PBEsol+D3 gives Ga4MgSr (No. 191) a cell volume per atom of 21 Å³/atom.
r²SCAN predicts that HfSnO3 (No. 160) (initial structure: R3m) has a unit cell dimension a of 5.868 angstrom, a lattice constant c of 7.231 angstrom, a calculated density of 7.975 g/cm^3, a mean nearest-neighbor separation of 2.058 angstrom and a minimum Sn–neighbor distance d_min of 2.213 angstrom.